First-principles data

We ran r²SCAN on a neutral Si vacancy defect in SiN [Pnnm] (silicon chemical potential at its upper limit) and found that its E_form is 7.39 eV. We ran r²SCAN on Ba2BiO6As [Cmc2_1] and found that its formation enthalpy is -2.24 eV atom⁻¹. We ran r²SCAN on Hf5Ge3 [P6_3/mcm] and found that its volume per atom is 19.0 Å³/atom. When Sr16Mn8O29 [P1] is calculated with r²SCAN+U, the density is 5.23 g/cm^3 and the decomposition energy (negative if stable) is -5 meV per atom. When TaIrBa2O6 [Fm-3m] is calculated with HSE, the volume per atom is 13.2 Å³/atom. When Sr5GdYAlB6NO17 [P1] is calculated with r²SCAN, the volume per atom is 12.0 Å³/atom. We ran r²SCAN+rVV10 on W2La5SrO12Cl5 [P-1] and found that its shear modulus is 48 GPa and its Young's modulus is 122 GPa. We ran r²SCAN on Ti2BN [P2_1/m] and found that its formation enthalpy is -1.43 eV atom⁻¹. We ran HSE on MoWMg2N4 [Pmmn] and found that its calculated E_g^dir is 2.29 eV. We ran r²SCAN on CdSb2O6 [P-31m] and found that its formation enthalpy is -1.54 eV atom⁻¹. When Zn3Ge5Re4O6N10 [R3m] is calculated with r²SCAN, the volume per atom is 10.5 Å³/atom. We ran r²SCAN on HgZn6Ge7F42 [R-3] and found that its net spin moment is 0.00 μ_B/atom. When the (113) Ga5CoU surface [P4/mmm] is calculated with r²SCAN (remark: perhaps lowered by a distortion), the surface formation energy is 1.54 J m-2. We ran r²SCAN on Ti10O19 [C2/m] and found that its net spin moment is 0.00 μ_B/atom. When TaMgON [P6_3mc] is calculated with r²SCAN, the shear modulus is 177 GPa and the Young's modulus is 427 GPa. We ran r²SCAN+U on olivine FeLiAsO4 and found that its largest atomic magnetic moment is 3.45 Bohr magnetons, its J_s is 0.00 T and its energy of the lowest non-ferromagnetic order relative to the ferromagnetic state is -14 meV per magnetic atom. When BeRh3Mg [Pm-3m] is calculated with r²SCAN+rVV10, the net spin moment is 0.00 μ_B/atom. When HfMgGd2O6 [P2_1/c] is calculated with r²SCANh, the net spin moment is 0.00 μ_B/atom. When RbNaLiTlF6 [P21] is calculated with r²SCAN, the compression modulus is 34 GPa. When SbSeCl [P321] is calculated with r²SCAN+D4, the calculated E_g^dir is 1.42 eV. We ran r²SCAN+U on Bi2CoO4 [P-421c] and found that its compression modulus is 53 GPa. We ran r²SCAN on PaF5 [Cmc2_1] and found that its density is 5.26 g/cm^3, its decomposition energy (negative if stable) is 62 meV per atom and its crystal binding energy relative to isolated atoms is 5.72 eV atom⁻¹. As measured, PaF5 (tetragonal, I-42d) has a density of 6.28 g/cm³. When Ru2Co2Y2CaSrSi4 [P222_1] is calculated with r²SCAN, the net spin moment is 0.06 μ_B/atom. We ran r²SCAN+U on Ti3O4 [P1] and found that its shear modulus is 81 GPa and its Young's modulus is 204 GPa. We ran r²SCAN on Ti4SiB6 [P-6m2] and found that its density is 4.39 g/cm^3, its decomposition energy (negative if stable) is 45 meV per atom, its crystal binding energy relative to isolated atoms is 6.52 eV atom⁻¹ and its density of states at the Fermi level is 0.17 per eV per atom. When the (100) Al3GeP2 surface [I-4m2] is calculated with GGA-PBEsol, the surface formation energy is 0.89 J m-2. We ran r²SCAN on Al3GaMg4Na4H24 [P-31c] and found that its net spin moment is 0.00 μ_B/atom. We ran r²SCAN on ZnGeB2O6 [R-3] and found that its formation enthalpy is -2.16 eV atom⁻¹. When Li3Ba2AgTe4 [P-3m1] is calculated with r²SCAN+rVV10, the compression modulus is 32 GPa. We ran r²SCAN on TcTa4 [I4/m] and found that its volume per atom is 17.2 Å³/atom. We ran RPBE on the (001) IrRhP surface [P4_2/mmc] and found that its RPBE adsorption energy of H is -0.46 eV, its RPBE adsorption energy of S is -1.94 eV and its hydrogen adsorption energy minus sulfur adsorption energy calculated with the RPBE functional is 1.48 eV. When spinel Al2ZnS4 is calculated with HSE, the calculated E_g^dir is 3.50 eV, the density is 3.27 g/cm^3 and the decomposition energy (negative if stable) is -32 meV per atom. In the lab, it shows a density of 3.306 g/cm³ (spinel, X-ray density).